Computed values

## (101) LaCs₂F₅ surface (Pnma)
r²SCAN results
ionisation energy: 7.02 eV

## AgBI₄ (Cmcm)
r²SCAN results
density: 5.05 g cm⁻³
cohesive energy (E_coh): 2.44 eV atom⁻¹

## PtIn2Te5 (P-3)
r2SCAN+rVV10 results
E_form: -0.37 eV atom⁻¹

## Sr6Nb4O15 (C2/c)
r²SCAN results
average volume per atom: 13.8 A^3/atom

## Re(NH3)2O(OH)2 (P1)
r2SCAN+rVV10 results
E_form: -0.75 eV atom⁻¹

## NiTi₅N (Cmc2₁)
r²SCAN results
E_form: -0.69 eV atom⁻¹

## ReW₂CrBaNa₃O₁₂ (P2/c)
r2SCAN+U results
theoretical lowest direct bandgap: 0.99 eV

## (01-12) Mn₄SiB surface (P3m1)
r²SCAN results
surface energy: 1.52 J/m²

## SnBi₂O₄ (P4₂/mbc)
r2SCAN+rVV10 results
E_form: -1.20 eV atom⁻¹

## TaSbO₅ (P-1), without spin polarization
r2SCAN+rVV10 results
density: 7.79 g cm⁻³
cohesive energy (E_coh): 5.96 eV atom⁻¹

## GaSi2Sb (P-421m)
r2SCAN+rVV10 results
average volume per atom: 23.9 A^3/atom

## MoO (P-3m1)
r²SCAN results
average volume per atom: 12.9 A^3/atom